First-principles data

1. Ga₇AlP₃As₅ [#8], S dopant on a P site (site 3 of 3), substitution level 1/6: SevenNet-0 (machine-learned potential) substitution energy -0.2 eV